Simulation summary

crystal; space group; system; theory; remark; result
ordered Ga0.5Al0.5Se0.5S0.5; P-3m1, no. 164; neutral point defect V_Ga, 32-atom host supercell, chemical potentials taken from the elemental phases; PET-OMat-S+D3(BJ) (machine-learned potential); -; formation energy 1.4 eV
M-gadolinium tantalate; -; point defect Nb_Gd, 1 in every 4 substituted; r2SCANh; -; "theoretical maximum bandgap in the neighbourhood of the Fermi energy 3.238 eV; theoretical occupied-unoccupied gap 1.212 eV; net magnetic moment of the simulation cell (spin only) 23 μ_B; largest atomic spin magnetic moment 6.942 μ_B"
LaFe2AlO6(100); Imm2, no. 44; d_slab = 8.4 Å; r2SCAN; -; E_surf 1.2 J/m²
Cd6S5Se; P1, no. 1; point defect Cl_S (site 2 of 3), 1 in every 15 substituted; r2SCAN; doubtful; substitution energy E_sub 0.7 eV
ordered Rb0.5K0.5CdAs; P4mm, no. 99; -; mBJ; -; "theoretical maximum bandgap in the neighbourhood of the Fermi energy 1.302 eV; theoretical occupied-unoccupied gap 1.302 eV"
ordered Hf0.8Ti0.2Zn(101); P4/mmm, no. 123; d_slab = 6.3 Å; PET-OMat-S+D3(BJ) (machine-learned potential); -; E_surf 2.3 J/m²
CaPb4S5; Immm; (010) surface, 8.8 Å film; HSE06; -; CBM depth below vacuum 3.0 eV
MgLaCu2Ga2; P-3m1; (11-20) surface, 8.5 Å film; r2SCAN; -; E_surf 1.2 J/m²